DFT (PBEsol) run on ordered In2.5Ga0.5Te4 (I-4) finished: theoretical electronic band gap = 0.00 eV
LDA+U run on MgVO3 (Cmcm), -3% biaxial strain in the (010) plane, other dimensions held finished: theoretical electronic band gap = 2.64 eV